Calculated properties

r2SCAN meta-GGA gives cubic NiAlGe [F4̄3m] a net spin moment of 0.00 μB per atom. r2SCAN+rVV10 gives FrSbPo2 [R-3m] a net spin moment of 0.00 μB per atom. r2SCAN+rVV10 predicts that tetragonal RbTlS [P4/nmm] has a net spin moment of 0.00 μB per atom. r2SCAN+rVV10 gives orthorhombic CsBaBr₃ [Pnma] a net spin moment of 0.00 μB per atom. r2SCAN+rVV10 gives Ba2SmInSe5 [Cmc21] (remark: 4f moments left out) a net spin moment of 0.00 μB per atom. r2SCAN meta-GGA gives cubic HfAl [Pm3̄m] a net spin moment of 0.00 μB per atom. r2SCAN meta-GGA gives hexagonal TaNiP [P6̄2m] a net spin moment of 0.00 μB per atom. r2SCAN meta-GGA gives tetragonal MgMnNi₂Sb₂ [I4̄2d] a net spin moment of 0.64 μB per atom. r2SCANh predicts that orthorhombic Cs₂TiS₃ [Cmcm] has a net spin moment of 0.00 μB per atom. r2SCAN+rVV10 predicts that cubic Cs₂YbZnF₆ [Fm3̄m] has a net spin moment of 0.00 μB per atom. r2SCAN+rVV10 gives triclinic W₂NCl₈ [P1̄] (remark: the magnetic order is undecided) a net spin moment of 0.09 μB per atom. r2SCAN+D4 gives tetragonal ThOTe [P4/nmm] a net spin moment of 0.00 μB per atom. r2SCAN+rVV10 gives orthorhombic Cs₂Ni₃S₄ [Fmmm] a net spin moment of 0.00 μB per atom. r2SCAN meta-GGA predicts that rhombohedral CsSmSe₂ [R3̄m] (remark: 4f moments left out) has a net spin moment of 0.00 μB per atom. r2SCAN+rVV10 predicts that Mn3CrWN5 [P21] has a net spin moment of 0.20 μB per atom. r2SCAN+U predicts that monoclinic Li₂FeCl₅ [C2/c] has a net spin moment of 0.00 μB per atom. DFT (PBE) gives rhombohedral HfNb₂N₂ [R3̄m] a net spin moment of 0.00 μB per atom. r2SCAN meta-GGA predicts that tetragonal Na₄Au₂O [I4/mmm] has a net spin moment of 0.00 μB per atom. r2SCAN+rVV10 predicts that Cs2Pt3S4 [P63/mmc] has a net spin moment of 0.00 μB per atom. r2SCAN+rVV10 predicts that hexagonal KAg₃ZnS₃ [P6̄c2] has a net spin moment of 0.00 μB per atom. r2SCAN meta-GGA gives monoclinic BaSb₂ [P2₁/m] a net spin moment of 0.00 μB per atom. r2SCAN meta-GGA predicts that cubic ordered Mg₀.₈₇₅Zn₀.₁₂₅ [Im3̄m] has a net spin moment of 0.00 μB per atom. r2SCAN meta-GGA gives monoclinic BaUF₆ [C2] (remark: the magnetic order is undecided) a net spin moment of 0.25 μB per atom. r2SCAN meta-GGA gives rhombohedral SrHfO₃ [R3̄] a net spin moment of 0.00 μB per atom. r2SCAN+U gives post-perovskite NaCoF₃ a net spin moment of 0.00 μB per atom. rev-vdW-DF2 predicts that orthorhombic TlInTeSe [Fmmm] has a net spin moment of 0.00 μB per atom. r2SCAN meta-GGA gives orthorhombic CsH₂PO₄ [Fdd2] a net spin moment of 0.00 μB per atom. r2SCAN meta-GGA predicts that hexagonal Sc₂O₂Se [P6₃/mmc] has a net spin moment of 0.00 μB per atom. DFT (PBE) predicts that trigonal Zr₅B₄Cl [P3m1] has a net spin moment of 0.00 μB per atom. r2SCAN+U predicts that orthorhombic MgMnCl₄ [Fdd2] has a net spin moment of 0.00 μB per atom. r2SCAN meta-GGA predicts that trigonal Sr₃Ca₅Ni [P3m1] has a net spin moment of 0.03 μB per atom. r2SCAN+rVV10 gives cubic Bi₂O₃ [Fd3̄m] a net spin moment of 0.00 μB per atom.